Simulation summary

## near-interfacial C_i defect in the SiO$_2$-on-4H-SiC(11$\bar{2}$0) structure, a-SiO$_2$, distance to interface 2 = 4.6 Å, q = +2: bonds to 1 O + 1 Si, q = -2: bonds to 1 O + 2 Si
r²SCAN results
remark: one site in one model; includes a wider rearrangement of the stack; its rebonding leaves an atom further out short of a bond; not converged with the cell's size; the same calculation in HSE06 missed its lab check
disproportionation energy U_eff for 2 D^q → D^(q+1) + D^(q−1), q = +1: -1.02 eV